- In-Ga-Zn oxide (amorphous, 4:1:1 metal atomic ratio), In atom (neighbours O at 2.05, 2.07, 2.12 and 2.26 Å; nearest metal Ga at 3.07 Å; 2.07 Å from the defect) at an O vacancy (charge +1; the missing O was bonded to 4 In; nearest metals In at 1.8 Å, In at 2.1 Å, In at 2.2 Å, In at 2.6 Å and In at 3.6 Å): LAK on r²SCAN geometries (remark: not checked against measurements; a learned potential made the glass; the isotropic part lacks core polarization; this form is never the stable one in HSE06) isotropic part of the ¹¹⁵In hyperfine tensor 596 MHz, ¹¹⁵In HFCC (smallest-magnitude principal component) 554 MHz, A_mid(¹¹⁵In) (hyperfine principal value of intermediate magnitude) 556 MHz, ¹¹⁵In A-tensor principal value (largest by absolute value) 677 MHz
- In-Ga-Zn oxide (amorphous, 2:1:3 metal atomic ratio), In atom (neighbours O at 2.11, 2.13, 2.18, 2.22, 2.27 and 2.36 Å; nearest metal In at 3.07 Å; 4.39 Å from the defect) at an O vacancy holding one H (charge 0; as H on metal; the missing O was bonded to 2 In, 1 Ga and 1 Zn; nearest metals In at 1.7 Å, In at 1.8 Å, Ga at 2.5 Å, Zn at 2.6 Å and Zn at 3.2 Å): LAK on r²SCAN geometries (remark: not checked against measurements; a learned potential made the glass; the isotropic part lacks core polarization; this form is never the stable one in HSE06) isotropic part of the ¹¹⁵In hyperfine tensor -28.5 MHz, ¹¹⁵In HFCC (smallest-magnitude principal component) -27.6 MHz, A_mid(¹¹⁵In) (hyperfine principal value of intermediate magnitude) -28.6 MHz, ¹¹⁵In A-tensor principal value (largest by absolute value) -29.1 MHz
- a-InGaO (In:Ga = 1:5), In atom (neighbours O at 2.07, 2.10, 2.11, 2.12 and 2.39 Å; nearest metal Ga at 3.08 Å; 6.15 Å from the defect) at an O vacancy holding one H (charge 0; as H on metal; the missing O was bonded to 3 Ga; nearest metals Ga at 1.8 Å, Ga at 2.0 Å, Ga at 2.7 Å, Ga at 3.1 Å and Ga at 3.4 Å): r2SCAN meta-GGA (remark: not checked against measurements; a learned potential made the glass; this method's Ga and In couplings were 30 to 70% too small in two measured radicals; the isotropic part lacks core polarization; this form is never the stable one in HSE06) isotropic part of the ¹¹⁵In hyperfine tensor 201 MHz, ¹¹⁵In HFCC (smallest-magnitude principal component) 199 MHz, A_mid(¹¹⁵In) (hyperfine principal value of intermediate magnitude) 200 MHz, ¹¹⁵In A-tensor principal value (largest by absolute value) 206 MHz
- low-density non-crystalline InGaZnO4 (mass density 5.53 g/cm³), In atom (neighbours O at 2.03, 2.09, 2.21 and 2.22 Å; nearest metal In at 3.04 Å; 2.26 Å from the defect) at an O vacancy (charge +1; the missing O was bonded to 4 In; nearest metals In at 2.2 Å, In at 2.3 Å, In at 2.5 Å, In at 2.5 Å and Ga at 3.5 Å): HSE06 on r²SCAN geometries (remark: not checked against measurements; a learned potential made the glass; this method's Ga and In couplings were 30 to 70% too small in two measured radicals; the isotropic part lacks core polarization; this form is never the stable one in HSE06) isotropic part of the ¹¹⁵In hyperfine tensor 1635 MHz, ¹¹⁵In HFCC (smallest-magnitude principal component) 1583 MHz, A_mid(¹¹⁵In) (hyperfine principal value of intermediate magnitude) 1588 MHz, ¹¹⁵In A-tensor principal value (largest by absolute value) 1735 MHz
- amorphous In-Ga-Zn oxide (In:Ga:Zn = 1:4:1), In atom (neighbours O at 2.07, 2.08, 2.12, 2.20 and 2.31 Å; nearest metal Zn at 2.89 Å; 4.87 Å from the defect) at an O vacancy (charge +1; the missing O was bonded to 1 In and 2 Ga; nearest metals Ga at 1.7 Å, In at 2.2 Å, Ga at 2.7 Å, In at 3.4 Å and Ga at 3.4 Å): r2SCAN meta-GGA (remark: not checked against measurements; a learned potential made the glass; this method's Ga and In couplings were 30 to 70% too small in two measured radicals; the isotropic part lacks core polarization; this form is never the stable one in HSE06) isotropic part of the ¹¹⁵In hyperfine tensor 88.0 MHz, ¹¹⁵In HFCC (smallest-magnitude principal component) 87.4 MHz, A_mid(¹¹⁵In) (hyperfine principal value of intermediate magnitude) 87.5 MHz, ¹¹⁵In A-tensor principal value (largest by absolute value) 89.1 MHz
- In-Ga-Zn oxide (amorphous, 1:1:2 metal atomic ratio), In atom (neighbours O at 2.10, 2.11, 2.12, 2.14 and 2.36 Å; nearest metal Ga at 3.22 Å; 4.22 Å from the defect) at an O vacancy holding one H (charge 0; as H on metal; the missing O was bonded to 1 In, 1 Ga and 2 Zn; nearest metals In at 2.0 Å, In at 2.0 Å, Zn at 2.1 Å, Ga at 2.6 Å and Zn at 3.3 Å): LAK on r²SCAN geometries (remark: not checked against measurements; a learned potential made the glass; it may ionize in a larger cell; the isotropic part lacks core polarization; this form is never the stable one in HSE06) isotropic part of the ¹¹⁵In hyperfine tensor 141 MHz, ¹¹⁵In HFCC (smallest-magnitude principal component) 139 MHz, A_mid(¹¹⁵In) (hyperfine principal value of intermediate magnitude) 139 MHz, ¹¹⁵In A-tensor principal value (largest by absolute value) 145 MHz
- amorphous In-Ga-Zn oxide (In:Ga:Zn = 2:3:1), In atom (neighbours O at 2.03, 2.09, 2.11, 2.13 and 2.43 Å; nearest metal Ga at 3.14 Å; 2.42 Å from the defect) at an O vacancy (charge +1; the missing O was bonded to 2 In, 1 Ga and 1 Zn; nearest metals Zn at 1.6 Å, In at 1.9 Å, In at 2.4 Å, Ga at 2.6 Å and Ga at 3.7 Å): LAK on r²SCAN geometries (remark: not checked against measurements; a learned potential made the glass; it may ionize in a larger cell; the isotropic part lacks core polarization; this form is never the stable one in HSE06) isotropic part of the ¹¹⁵In hyperfine tensor 61.5 MHz, ¹¹⁵In HFCC (smallest-magnitude principal component) 60.7 MHz, A_mid(¹¹⁵In) (hyperfine principal value of intermediate magnitude) 61.5 MHz, ¹¹⁵In A-tensor principal value (largest by absolute value) 62.4 MHz
- a-InGaO (In:Ga = 1:2), In atom (neighbours O at 2.06, 2.09, 2.10, 2.14 and 2.22 Å; nearest metal Ga at 3.13 Å; 2.52 Å from the defect) at interstitial H (charge 0; as H on metal; nearest metals Ga at 2.1 Å, Ga at 2.5 Å, In at 2.5 Å, Ga at 2.6 Å and Ga at 3.1 Å): LAK on r²SCAN geometries (remark: a learned potential made the glass; the isotropic part lacks core polarization; this form is never the stable one in HSE06) isotropic part of the ¹¹⁵In hyperfine tensor -93.0 MHz, ¹¹⁵In HFCC (smallest-magnitude principal component) -92.0 MHz, A_mid(¹¹⁵In) (hyperfine principal value of intermediate magnitude) -94.0 MHz, ¹¹⁵In A-tensor principal value (largest by absolute value) -95.0 MHz
- a-InGaO (In:Ga = 2:1), In atom (neighbours O at 2.08, 2.11, 2.14, 2.29 and 2.31 Å; nearest metal In at 3.06 Å; 2.13 Å from the defect) at an O vacancy (charge +1; the missing O was bonded to 4 In; nearest metals In at 1.9 Å, In at 2.1 Å, In at 2.3 Å, In at 2.5 Å and Ga at 3.4 Å): r2SCAN meta-GGA (remark: not checked against measurements; a learned potential made the glass; it may ionize in a larger cell; this method's Ga and In couplings were 30 to 70% too small in two measured radicals; the isotropic part lacks core polarization; this form is never the stable one in HSE06) isotropic part of the ¹¹⁵In hyperfine tensor 962 MHz, ¹¹⁵In HFCC (smallest-magnitude principal component) 928 MHz, A_mid(¹¹⁵In) (hyperfine principal value of intermediate magnitude) 932 MHz, ¹¹⁵In A-tensor principal value (largest by absolute value) 1026 MHz
- amorphous In-Ga-Zn oxide (In:Ga:Zn = 2:1:1), In atom (neighbours O at 2.11, 2.13, 2.15, 2.21 and 2.30 Å; nearest metal Ga at 3.04 Å; 2.28 Å from the defect) at an O vacancy (charge +1; the missing O was bonded to 2 In and 2 Zn; nearest metals In at 2.1 Å, Zn at 2.2 Å, In at 2.3 Å, Zn at 2.5 Å and Zn at 3.5 Å): LAK on r²SCAN geometries (remark: not checked against measurements; a learned potential made the glass; it may ionize in a larger cell; the isotropic part lacks core polarization; this form is never the stable one in HSE06) isotropic part of the ¹¹⁵In hyperfine tensor 693 MHz, ¹¹⁵In HFCC (smallest-magnitude principal component) 670 MHz, A_mid(¹¹⁵In) (hyperfine principal value of intermediate magnitude) 670 MHz, ¹¹⁵In A-tensor principal value (largest by absolute value) 740 MHz
- amorphous In-Ga-Zn oxide (In:Ga:Zn = 10:1:1), In atom (neighbours O at 2.00, 2.10, 2.20, 2.22 and 2.30 Å; nearest metal In at 3.18 Å; 2.34 Å from the defect) at an O vacancy (charge +1; the missing O was bonded to 3 In and 1 Ga; nearest metals Ga at 1.9 Å, In at 2.3 Å, In at 2.5 Å, In at 2.8 Å and In at 3.5 Å): HSE06 on r²SCAN geometries (remark: not checked against measurements; a learned potential made the glass; this method's Ga and In couplings were 30 to 70% too small in two measured radicals; the isotropic part lacks core polarization; this form is never the stable one in HSE06) isotropic part of the ¹¹⁵In hyperfine tensor 182 MHz, ¹¹⁵In HFCC (smallest-magnitude principal component) 158 MHz, A_mid(¹¹⁵In) (hyperfine principal value of intermediate magnitude) 162 MHz, ¹¹⁵In A-tensor principal value (largest by absolute value) 227 MHz
- a-InZnO (In:Zn = 1:1), In atom (neighbours O at 2.09, 2.19, 2.21, 2.28, 2.29 and 2.30 Å; nearest metal In at 3.22 Å; 4.86 Å from the defect) at an O vacancy (charge +1; the missing O was bonded to 4 In; nearest metals In at 2.1 Å, In at 2.3 Å, In at 2.4 Å, In at 2.4 Å and Zn at 3.3 Å): LAK on r²SCAN geometries (remark: not checked against measurements; a learned potential made the glass; it may ionize in a larger cell; the isotropic part lacks core polarization; this form is never the stable one in HSE06) isotropic part of the ¹¹⁵In hyperfine tensor 122 MHz, ¹¹⁵In HFCC (smallest-magnitude principal component) 120 MHz, A_mid(¹¹⁵In) (hyperfine principal value of intermediate magnitude) 120 MHz, ¹¹⁵In A-tensor principal value (largest by absolute value) 127 MHz
- a-InZnO (In:Zn = 1:3), In atom (neighbours O at 2.19, 2.19, 2.20, 2.21, 2.29 and 2.30 Å; nearest metal Zn at 2.85 Å; 3.41 Å from the defect) at interstitial H (charge 0; as H on metal; nearest metals Zn at 1.9 Å, Zn at 2.2 Å, Zn at 2.7 Å, Zn at 2.7 Å and Zn at 2.9 Å): HSE06 on r²SCAN geometries (remark: a learned potential made the glass; this method's Ga and In couplings were 30 to 70% too small in two measured radicals; the isotropic part lacks core polarization; this form is never the stable one in HSE06) isotropic part of the ¹¹⁵In hyperfine tensor -40.9 MHz, ¹¹⁵In HFCC (smallest-magnitude principal component) -40.2 MHz, A_mid(¹¹⁵In) (hyperfine principal value of intermediate magnitude) -40.9 MHz, ¹¹⁵In A-tensor principal value (largest by absolute value) -41.8 MHz
- In-Ga-Zn oxide (amorphous, 3:1:2 metal atomic ratio), In atom (neighbours O at 2.13, 2.13, 2.20, 2.24, 2.25 and 2.26 Å; nearest metal Zn at 2.92 Å; 3.12 Å from the defect) at interstitial H (charge 0; as H on metal; nearest metals In at 2.4 Å, Zn at 2.7 Å, Zn at 2.8 Å, Zn at 3.0 Å and In at 3.1 Å): r2SCAN meta-GGA (remark: a learned potential made the glass; the structure isn't a minimum in HSE06; this method's Ga and In couplings were 30 to 70% too small in two measured radicals; the isotropic part lacks core polarization; this form is never the stable one in HSE06) isotropic part of the ¹¹⁵In hyperfine tensor -29.0 MHz, ¹¹⁵In HFCC (smallest-magnitude principal component) -28.3 MHz, A_mid(¹¹⁵In) (hyperfine principal value of intermediate magnitude) -28.8 MHz, ¹¹⁵In A-tensor principal value (largest by absolute value) -29.7 MHz
- In-Ga-Zn oxide (amorphous, 3:2:1 metal atomic ratio), In atom (neighbours O at 2.04, 2.06, 2.07 and 2.07 Å; nearest metal Ga at 3.27 Å; 5.02 Å from the defect) at an O vacancy (charge +1; the missing O was bonded to 1 In, 1 Ga and 1 Zn; nearest metals Ga at 1.9 Å, Zn at 2.5 Å, In at 2.6 Å, In at 3.1 Å and Ga at 3.4 Å): HSE06 on r²SCAN geometries (remark: not checked against measurements; a learned potential made the glass; it may ionize in a larger cell; this method's Ga and In couplings were 30 to 70% too small in two measured radicals; the isotropic part lacks core polarization; this form is never the stable one in HSE06) isotropic part of the ¹¹⁵In hyperfine tensor 164 MHz, ¹¹⁵In HFCC (smallest-magnitude principal component) 160 MHz, A_mid(¹¹⁵In) (hyperfine principal value of intermediate magnitude) 160 MHz, ¹¹⁵In A-tensor principal value (largest by absolute value) 171 MHz
- a-InZnO (In:Zn = 2:1), In atom (neighbours O at 2.10, 2.11, 2.21, 2.25 and 2.35 Å; nearest metal Zn at 3.09 Å; 2.03 Å from the defect) at an O vacancy holding one H (charge 0; as H on metal; the missing O was bonded to 3 In; nearest metals In at 2.0 Å, In at 2.0 Å, In at 2.7 Å, In at 3.4 Å and In at 3.5 Å): r2SCAN meta-GGA (remark: not checked against measurements; a learned potential made the glass; it may ionize in a larger cell; this method's Ga and In couplings were 30 to 70% too small in two measured radicals; the isotropic part lacks core polarization; this form is never the stable one in HSE06) isotropic part of the ¹¹⁵In hyperfine tensor 708 MHz, ¹¹⁵In HFCC (smallest-magnitude principal component) 678 MHz, A_mid(¹¹⁵In) (hyperfine principal value of intermediate magnitude) 682 MHz, ¹¹⁵In A-tensor principal value (largest by absolute value) 762 MHz
- In-Ga-Zn oxide (amorphous, 1:2:1 metal atomic ratio), In atom (neighbours O at 2.13, 2.15, 2.16, 2.19, 2.20 and 2.26 Å; nearest metal Zn at 2.90 Å; 5.13 Å from the defect) at an O vacancy holding one H (charge 0; as H on metal; the missing O was bonded to 1 In and 2 Ga; nearest metals In at 1.5 Å, Ga at 1.8 Å, Zn at 2.3 Å, Ga at 2.8 Å and Zn at 3.7 Å): HSE06 on r²SCAN geometries (remark: not checked against measurements; a learned potential made the glass; this method's Ga and In couplings were 30 to 70% too small in two measured radicals; the isotropic part lacks core polarization; this form is never the stable one in HSE06) isotropic part of the ¹¹⁵In hyperfine tensor 38.3 MHz, ¹¹⁵In HFCC (smallest-magnitude principal component) 35.9 MHz, A_mid(¹¹⁵In) (hyperfine principal value of intermediate magnitude) 35.9 MHz, ¹¹⁵In A-tensor principal value (largest by absolute value) 43.1 MHz
- In-Ga-Zn oxide (amorphous, 1:3:2 metal atomic ratio), In atom (neighbours O at 2.08, 2.08, 2.14, 2.31 and 2.31 Å; nearest metal Zn at 3.17 Å; 4.2 Å from the defect) at an O vacancy (charge +1; the missing O was bonded to 2 In and 2 Zn; nearest metals In at 1.9 Å, In at 2.3 Å, Zn at 2.3 Å, Zn at 2.4 Å and Zn at 3.4 Å): HSE06 on r²SCAN geometries (remark: not checked against measurements; a learned potential made the glass; this method's Ga and In couplings were 30 to 70% too small in two measured radicals; the isotropic part lacks core polarization; this form is never the stable one in HSE06) isotropic part of the ¹¹⁵In hyperfine tensor 407 MHz, ¹¹⁵In HFCC (smallest-magnitude principal component) 402 MHz, A_mid(¹¹⁵In) (hyperfine principal value of intermediate magnitude) 402 MHz, ¹¹⁵In A-tensor principal value (largest by absolute value) 418 MHz
- amorphous In-Ga-Zn oxide (In:Ga:Zn = 3:1:1), In atom (neighbours O at 2.07, 2.17, 2.18, 2.19 and 2.40 Å; H at 1.91 Å; nearest metal Zn at 3.05 Å; 1.91 Å from the defect) at interstitial H (charge 0; as H on metal; nearest metals In at 1.9 Å, Ga at 2.0 Å, Zn at 2.4 Å, In at 3.5 Å and Zn at 3.6 Å): HSE06 on r²SCAN geometries (remark: a learned potential made the glass; the structure isn't a minimum in HSE06; this method's Ga and In couplings were 30 to 70% too small in two measured radicals; the isotropic part lacks core polarization; this form is never the stable one in HSE06) isotropic part of the ¹¹⁵In hyperfine tensor -337 MHz, ¹¹⁵In HFCC (smallest-magnitude principal component) -295 MHz, A_mid(¹¹⁵In) (hyperfine principal value of intermediate magnitude) -353 MHz, ¹¹⁵In A-tensor principal value (largest by absolute value) -362 MHz
- a-InGaO (In:Ga = 3:1), In atom (neighbours O at 2.07, 2.07, 2.16, 2.29 and 2.29 Å; nearest metal Ga at 3.01 Å; 2.13 Å from the defect) at an O vacancy (charge +1; the missing O was bonded to 2 In and 1 Ga; nearest metals Ga at 1.8 Å, In at 2.1 Å, In at 2.7 Å, In at 2.9 Å and In at 3.7 Å): r2SCAN meta-GGA (remark: not checked against measurements; a learned potential made the glass; this method's Ga and In couplings were 30 to 70% too small in two measured radicals; the isotropic part lacks core polarization; this form is never the stable one in HSE06) isotropic part of the ¹¹⁵In hyperfine tensor 308 MHz, ¹¹⁵In HFCC (smallest-magnitude principal component) 280 MHz, A_mid(¹¹⁵In) (hyperfine principal value of intermediate magnitude) 286 MHz, ¹¹⁵In A-tensor principal value (largest by absolute value) 358 MHz
- amorphous In-Ga oxide (In:Ga = 1:1), In atom (neighbours O at 2.03, 2.08, 2.09, 2.20 and 2.30 Å; nearest metal Ga at 3.22 Å; 5.12 Å from the defect) at an O vacancy (charge +1; the missing O was bonded to 3 Ga; nearest metals Ga at 1.8 Å, Ga at 2.0 Å, Ga at 2.5 Å, In at 3.4 Å and Ga at 3.9 Å): LAK on r²SCAN geometries (remark: not checked against measurements; a learned potential made the glass; it may ionize in a larger cell; the isotropic part lacks core polarization; this form is never the stable one in HSE06) isotropic part of the ¹¹⁵In hyperfine tensor 235 MHz, ¹¹⁵In HFCC (smallest-magnitude principal component) 231 MHz, A_mid(¹¹⁵In) (hyperfine principal value of intermediate magnitude) 232 MHz, ¹¹⁵In A-tensor principal value (largest by absolute value) 243 MHz
- a-InZnO (In:Zn = 1:5), In atom (neighbours O at 2.16, 2.16, 2.19, 2.22, 2.24 and 2.31 Å; nearest metal Zn at 3.06 Å; 3.88 Å from the defect) at interstitial H (charge 0; as H on metal; nearest metals Zn at 1.7 Å, Zn at 1.7 Å, In at 2.8 Å, Zn at 3.0 Å and In at 3.0 Å): LAK on r²SCAN geometries (remark: a learned potential made the glass; the structure isn't a minimum in HSE06; the isotropic part lacks core polarization; this form is never the stable one in HSE06) isotropic part of the ¹¹⁵In hyperfine tensor -52.2 MHz, ¹¹⁵In HFCC (smallest-magnitude principal component) -50.6 MHz, A_mid(¹¹⁵In) (hyperfine principal value of intermediate magnitude) -51.4 MHz, ¹¹⁵In A-tensor principal value (largest by absolute value) -54.5 MHz
- amorphous In-Ga-Zn oxide (In:Ga:Zn = 1:1:4), In atom (neighbours O at 2.10, 2.11, 2.12, 2.16 and 2.20 Å; nearest metal Zn at 3.03 Å; 5.16 Å from the defect) at an O vacancy (charge +1; the missing O was bonded to 1 In, 1 Ga and 2 Zn; nearest metals Ga at 1.8 Å, Zn at 2.0 Å, In at 2.5 Å, Zn at 2.6 Å and Ga at 3.2 Å): HSE06 on r²SCAN geometries (remark: not checked against measurements; a learned potential made the glass; this method's Ga and In couplings were 30 to 70% too small in two measured radicals; the isotropic part lacks core polarization; this form is never the stable one in HSE06) isotropic part of the ¹¹⁵In hyperfine tensor 32.7 MHz, ¹¹⁵In HFCC (smallest-magnitude principal component) 31.5 MHz, A_mid(¹¹⁵In) (hyperfine principal value of intermediate magnitude) 31.7 MHz, ¹¹⁵In A-tensor principal value (largest by absolute value) 34.9 MHz
- amorphous In-Ga-Zn oxide (In:Ga:Zn = 2:1:2), In atom (neighbours O at 2.13, 2.16, 2.19, 2.25, 2.26 and 2.38 Å; nearest metal Zn at 3.10 Å; 4.49 Å from the defect) at an O vacancy (charge +1; the missing O was bonded to 2 In, 1 Ga and 1 Zn; nearest metals Ga at 1.8 Å, Zn at 1.9 Å, In at 2.7 Å, In at 2.8 Å and Zn at 3.3 Å): HSE06 on r²SCAN geometries (remark: not checked against measurements; a learned potential made the glass; this method's Ga and In couplings were 30 to 70% too small in two measured radicals; the isotropic part lacks core polarization; this form is never the stable one in HSE06) isotropic part of the ¹¹⁵In hyperfine tensor 79.6 MHz, ¹¹⁵In HFCC (smallest-magnitude principal component) 78.0 MHz, A_mid(¹¹⁵In) (hyperfine principal value of intermediate magnitude) 78.1 MHz, ¹¹⁵In A-tensor principal value (largest by absolute value) 82.8 MHz